a-Si-Sr-Al-B-O (cation ratio Si:Sr:Al:B = 56:23:15:6) | r2SCAN meta-GGA (remark: a learned potential made the glass) | low-frequency dielectric constant 6.728
a-Sn-In-Zn-Ga-O (cation ratio Sn:In:Zn:Ga = 44:23:22:11) | r2SCAN meta-GGA (remark: a learned potential made the glass) | low-frequency dielectric constant 15.579
a-Ta-Ge-Nb-O (cation ratio Ta:Ge:Nb = 67:20:13) | r2SCAN meta-GGA (remark: a learned potential made the glass) | low-frequency dielectric constant 16.863
amorphous germanium-silicon-tellurium (28 at.% Ge, 38 at.% Si and 34 at.% Te) | r2SCAN meta-GGA (remark: a learned potential made the glass) | low-frequency dielectric constant 18.499
amorphous indium-germanium-antimony-selenium (7 at.% In, 5 at.% Ge, 14 at.% Sb and 74 at.% Se) | r2SCAN meta-GGA (remark: a learned potential made the glass) | low-frequency dielectric constant 15.549
a-Sn-Ga-In-Zn-O (cation ratio Sn:Ga:In:Zn = 57:20:17:6) | r2SCAN meta-GGA (remark: a learned potential made the glass) | low-frequency dielectric constant 14.039
a-Ta-Zr-O (cation ratio Ta:Zr = 68:32) | r2SCAN meta-GGA (remark: a learned potential made the glass) | low-frequency dielectric constant 19.951
a-Ta-Zr-O (cation ratio Ta:Zr = 60:40) | r2SCAN meta-GGA (remark: a learned potential made the glass) | low-frequency dielectric constant 19.050
a-Al-Ti-La-O (cation ratio Al:Ti:La = 63:25:12) | r2SCAN meta-GGA (remark: a learned potential made the glass) | low-frequency dielectric constant 12.687
a-(Hf0.75Si0.17Zr0.08)O2 | r2SCAN meta-GGA (remark: a learned potential made the glass) | low-frequency dielectric constant 16.449
amorphous Si71N18H11 at 2.318 g/cm³ | r2SCAN meta-GGA (remark: a learned potential made the glass) | low-frequency dielectric constant 12.916
a-Si26.4B11.1Mg5.1O23.6N33.9 | r2SCAN meta-GGA (remark: a learned potential made the glass) | low-frequency dielectric constant 7.132
amorphous Zn34Al26Sn23In17 oxide | r2SCAN meta-GGA (remark: a learned potential made the glass) | low-frequency dielectric constant 13.251
amorphous germanium-antimony-tellurium-selenium (31 at.% Ge, 23 at.% Sb, 21 at.% Te and 25 at.% Se) | r2SCAN meta-GGA (remark: a learned potential made the glass) | low-frequency dielectric constant 32.935
amorphous Al59Si33La8 oxide | r2SCAN meta-GGA (remark: a learned potential made the glass) | low-frequency dielectric constant 8.234
amorphous Sr/Sc-doped ZrO2 (13 cation % Sr and 8 cation % Sc) | r2SCAN meta-GGA (remark: a learned potential made the glass) | low-frequency dielectric constant 22.518
a-Zr-Hf-La-Ti-O (cation ratio Zr:Hf:La:Ti = 59:23:12:6) | r2SCAN meta-GGA (remark: a learned potential made the glass) | low-frequency dielectric constant 23.113
amorphous germanium-selenium-sulfur (33 at.% Ge, 37 at.% Se and 30 at.% S) | r2SCAN meta-GGA (remark: a learned potential made the glass) | low-frequency dielectric constant 7.675
a-Hf-Si-Al-O (cation ratio Hf:Si:Al = 66:25:9) | r2SCAN meta-GGA (remark: a learned potential made the glass) | low-frequency dielectric constant 14.079
amorphous germanium-tellurium-sulfur (38 at.% Ge, 24 at.% Te and 38 at.% S) | r2SCAN meta-GGA (remark: a learned potential made the glass) | low-frequency dielectric constant 12.265
amorphous Hf68Zr32 oxynitride with 41% N | r2SCAN meta-GGA (remark: a learned potential made the glass) | low-frequency dielectric constant 24.026
amorphous Al60Ti40 oxide | r2SCAN meta-GGA (remark: a learned potential made the glass) | low-frequency dielectric constant 15.647
amorphous Ge48Se38Te14 | r2SCAN meta-GGA (remark: a learned potential made the glass) | low-frequency dielectric constant 23.841
amorphous Zr58Si42 oxide | r2SCAN meta-GGA (remark: a learned potential made the glass) | low-frequency dielectric constant 13.155
amorphous Ge37Se55Te8 | r2SCAN meta-GGA (remark: a learned potential made the glass) | low-frequency dielectric constant 12.554
amorphous In71Ga23Sn6 oxide | r2SCAN meta-GGA (remark: a learned potential made the glass) | low-frequency dielectric constant 15.102
a-IGO (In:Ga = 55:45) | r2SCAN meta-GGA (remark: a learned potential made the glass) | low-frequency dielectric constant 14.331
a-Si-Ge-B-O (cation ratio Si:Ge:B = 72:21:7) | r2SCAN meta-GGA (remark: a learned potential made the glass) | low-frequency dielectric constant 4.036
a-IGTO (Sn:Ga:In = 46:38:16) | r2SCAN meta-GGA (remark: a learned potential made the glass) | low-frequency dielectric constant 13.516
a-Al-La-Zr-O (cation ratio Al:La:Zr = 38:38:24) | r2SCAN meta-GGA (remark: a learned potential made the glass) | low-frequency dielectric constant 18.236
a-Ta-Si-Ti-O (cation ratio Ta:Si:Ti = 51:26:23) | r2SCAN meta-GGA (remark: a learned potential made the glass) | low-frequency dielectric constant 14.669
a-Ta-Nb-Te-O (cation ratio Ta:Nb:Te = 74:6:20) | r2SCAN meta-GGA (remark: a learned potential made the glass) | low-frequency dielectric constant 20.620